First-principles data

DD-PBE0 on HSE06 geometries run on rock-salt magnesium monoxide, Mg vacancy paired with substitutional N on the O site, charge 0, spin 1/2, about Cs symmetry, nucleus: Mg with 5 O at 1.96 to 2.14 Å and 1 N at 2.10 Å, 2.1 Å from the atom with the most spin (remark: this charge is never the stable one; the isotropic part lacks core polarization) finished: A_iso(²⁵Mg) = 5.77 MHz, b(²⁵Mg) = (A∥ − a)/2 = -1.32 MHz